{"formula": "monoclinic ZrSnO4", "sg": "C2", "case": "biaxially strained by +1.5% in the (001) plane", "xc": "PBEsol", "mean atomic volume [A^3/atom]": 25.8}
{"formula": "Zr2GeSiO8", "sg": "I-4", "case": "+1.2% uniaxial strain along [110]", "xc": "PBE", "mean atomic volume [A^3/atom]": 10.5}